Q: What does RPBE//rev-vdW-DF2 give for Al(CH$_{3}$)$_{3}$ adsorbate on Rh(111) with a preadsorbed Me-amd density of 2.5 nm⁻² (1.57 nm² cell, Me-amd: N,N'-dimethylacetamidinate) (remark: the same calculation in rev-vdW-DF2 missed its lab check on clean surfaces; an adsorbed state may be short-lived; the clean surface's cell may differ in width)?
A: The E$_{ads}$ − E$_{ads}$(clean surface), positive if weaker is 1.73 eV.

Task: estimate the RPBE//rev-vdW-DF2 result for Ru(dmbd)(CO)3 adsorbed on Ru(10-15) precovered with 5.9 O per nm² (1.69 nm² cell, dmbd: 2,3-dimethylbutadiene) (remark: the same calculation in rev-vdW-DF2 missed its lab check on clean surfaces; it may split as it lands; the search may have missed a lower arrangement of the layer; it binds differently on the clean surface).
Answer: E$_{ads}$ − E$_{ads}$(clean surface), positive if weaker 1.65 eV

Task: estimate the rev-vdW-DF2 result for (CH3)3CNH2 adsorbed on Ir(111) precovered with 1.9 (Cp) per nm² (1.61 nm² cell) (remark: this method missed its lab check on clean surfaces; the layer has a lower arrangement that the search missed; the clean surface's cell may differ in width).
Answer: E$_{ads}$ − E$_{ads}$(clean surface), positive if weaker 0.25 eV

Task: estimate the rev-vdW-DF2 result for MoCp(CO)2(NO) adsorbed on Mo(110) precovered with 4.6 NH per nm² (cell cross-section 1.75 nm^2) (remark: this method missed its lab check on clean surfaces; an adsorbed state may be short-lived; it may split as it lands).
Answer: E$_{ads}$ − E$_{ads}$(clean surface), positive if weaker 0.76 eV

Task: estimate the optB88-vdW//rev-vdW-DF2 result for SiH$_{4}$ adsorbed on the CH$_{3}$-precovered Si-terminated NbSi$_{2}$(10$\bar{1}$2) surface (7.8 CH$_{3}$/nm²) (cell cross-section 1.53 nm^2) (remark: the same calculation in rev-vdW-DF2 missed its lab check on clean surfaces; the surface itself rearranges; the layer rearranges into a higher form than its reference, and a lower one may exist; an adsorbed state may be short-lived; may include a further rebuilding of the surface).
Answer: E$_{ads}$ − E$_{ads}$(clean surface), positive if weaker 0.63 eV

Q: What does optB88-vdW//rev-vdW-DF2 give for atomic Co adsorbed on Co/Si-terminated CoSi(100) precovered with 15.4 Si per nm² (1.56 nm² cell) (remark: the same calculation in rev-vdW-DF2 missed its lab check on clean surfaces; the surface itself rearranges; the layer is metastable; the clean surface's cell may differ in width)?
A: The E$_{ads}$ − E$_{ads}$(clean surface), positive if weaker is -1.93 eV.

Q: What does rev-vdW-DF2 give for MoI$_{4}$ on the Si-terminated tetragonal MoSi$_{2}$(112) surface at an initial H coverage of 7.3 atoms/nm² (cell cross-section 1.24 nm^2) (remark: this method missed its lab check on clean surfaces; the surface itself rearranges; the layer rearranges into a higher form than its reference, and a lower one may exist; it may split as it lands; an adsorbed state may be short-lived)?
A: The E$_{ads}$ − E$_{ads}$(clean surface), positive if weaker is 1.29 eV.